formula, case, method, remark, "log10 kb (s⁻¹ per site, unit coverages) at 300 °C"
Rh(chd)(ads) → Rh(cyclo[CH2CHCHCHCHCH])(ads) + H(ads) on Rh(100), "chd: 1,3-cyclohexadiene", harmonic transition-state theory on r2SCAN+rVV10//rev-vdW-DF2, the same calculation in rev-vdW-DF2 missed its lab check on barriers; a bond is so stretched that an adsorbate may be little more than its pieces, -0.4
Si2H6* decomposition to 2 SiH3* on the acetylacetonate-covered Ru(0001) surface (1.9 ligands/nm²), "1.59 nm² cell, acac: acetylacetonate", harmonic transition-state theory on r2SCAN+rVV10//rev-vdW-DF2, "the same calculation in rev-vdW-DF2 missed its lab check on clean surfaces' barriers; a bond is so stretched that an adsorbate may be little more than its pieces; the barrier may be too high, as the path starts above the reactants' lowest state; an earlier saddle may be higher", 0.9